Computed values

r2SCAN+rVV10 gives the band of the Si-O stretch of O bonded to Ru and Si (the higher in wavenumber of 2 such; one mode per cell) at the reacting site after the step O-H* + O-Ru(EtCp)* → (O)2Ru* + EtCpH (earlier: Ru(EtCp)(dmpd) binds at O-H and loses dmpd as Hdmpd; dmpd = 2,4-dimethylpentadienyl) on amorphous SiO2 with 4.1 OH/nm² (slab model with a cell area of 1.5 nm²) (remark: one small patch, and a learned potential made the glass; the product may have lower forms) a mean internuclear distance r of the bonds taking part in the stretch of 1.601 Å, an axial component of the bond's Cartesian interatomic force constant of 28.5 eV/Å² and a portion of the band attributable to the stated motion of 70 %.